Simulation summary

Ti3Ta2C4 in #12 by r2SCAN meta-GGA => minimum titanium–carbon bond distance d_min 2.10 Å, minimum tantalum–carbon bond distance d_min 2.12 Å
BiSe2 in #12 by r²SCAN+rVV10 and r²SCAN => Fröhlich coupling constant α for electrons 0.621, conduction-band polaron binding energy 11 meV, e⁻ polaron eff. mass 0.28 m_0, Fröhlich coupling constant α for holes 0.737, binding energy of the hole polaron 13 meV, polaronic hole mass 0.44 m_0
BaBiO2I in #63, at a temperature of 600 K by r2SCAN meta-GGA => median velocity of phonons carrying heat along the best-conducting direction 1.6 km s⁻¹, median relaxation time τ of the heat carriers in the direction of maximum thermal conductivity 4.3 ps
Be(OH)2 in P212121, holes by HSE06 with spin–orbit coupling => Seebeck coefficient at 600 K and a carrier concentration of 1e+18 cm⁻³ 824 μV K⁻¹, Seebeck coefficient at 600 K and a carrier concentration of 1e+19 cm⁻³ 625 μV K⁻¹, Seebeck coefficient at 600 K and a carrier concentration of 1e+20 cm⁻³ 429 μV K⁻¹, Seebeck coefficient at 600 K and a carrier concentration of 1e+21 cm⁻³ 248 μV K⁻¹
NaOH in #11 by HSE06 hybrid DFT => high-frequency dielectric constant ε∞ 2.22, optical index n 1.49, birefringence Δn 0.042, electronic zero-frequency reflectivity R(0) 0.039, electronic part of the polarisability (αel) 2.01 Å³ per formula unit [measured: NaOH (orthorhombic, Cmcm): refractive index 1.457 (at 589 nm, least principal value)]
BaCuP in #194, valence-band holes by HSE06 with spin–orbit coupling => maximum power factor divided by relaxation time at 300 K with a Seebeck coefficient magnitude of at least 100 μV/K 5.0 ×10¹⁰ W/(m K² s), maximum power factor divided by relaxation time at 600 K with a Seebeck coefficient magnitude of at least 100 μV/K 13 ×10¹⁰ W/(m K² s), maximum power factor divided by relaxation time at 900 K with a Seebeck coefficient magnitude of at least 100 μV/K 21 ×10¹⁰ W/(m K² s)
CuAl3As2Se2 in #115, electrons in the conduction band by HSE06 with spin–orbit coupling => maximum power factor per unit relaxation time (PF/τ) at 300 K 9.0 ×10¹⁰ W/(m K² s), maximum power factor per unit relaxation time (PF/τ) at 600 K 26 ×10¹⁰ W/(m K² s), maximum power factor per unit relaxation time (PF/τ) at 900 K 51 ×10¹⁰ W/(m K² s)
NiCo3O8 in R-3m by r²SCAN+U+rVV10 => average on-site harmonic force constant for nickel 604 N/m, average on-site harmonic force constant for cobalt 538 N/m, average on-site harmonic force constant for oxygen 267 N/m
ordered W0.75Mo0.25Se2 in #187 by r²SCAN with spin–orbit coupling (remark: The undoped crystal's own electrons and holes change the coefficient by 10 μV/K or more up to 10¹⁸ per cm³ at 900 K, and the second set's often at heavier doping and lower temperature too. Those values hang on the gap, and on giving electrons and holes the same relaxation time. r2SCAN usually makes a gap too narrow. HSE06 gives these bands a gap of 1.31 eV) => intrinsic electron or hole concentration at 600 K 8.5e+15 per cm³, intrinsic electron or hole concentration at 900 K 4.2e+17 per cm³
FeGeSbO6 in #102 by r²SCAN+U and HSE06 => piezoelectric stress coefficient e33 maximized over crystal orientation 0.08 C m⁻², longitudinal piezoelectric d constant maximised over direction 0.3 pC/N, max. piezo charge constant d (shear mode) 0.7 pC/N, magnitude of dh 0.1 pC/N, longitudinal piezoelectric g constant maximised over direction 2.4 mV m/N, largest squared electromechanical coupling coefficient for thickness vibration 0.0 %
sylvanite (AgAuTe4) by r²SCAN with spin–orbit coupling (remark: The undoped crystal's own electrons and holes change the coefficient by 10 μV/K or more up to 10²⁰ per cm³ at 300 K, up to 10²⁰ at 600 K and up to 10²⁰ at 900 K, and the second set's often at heavier doping and lower temperature too. Those values, of which some even have their sign reversed, hang on the overlap, and on giving electrons and holes the same relaxation time. r2SCAN can close a real gap. HSE06 gives these bands a gap of 0.05 eV) => S (undoped, 300 K) 4 μV K⁻¹, S (undoped, 600 K) -6 μV K⁻¹, S (undoped, 900 K) -9 μV K⁻¹
orthorhombic Y2W3O12 in Pbcn by r2SCAN meta-GGA => ε(0) 6.1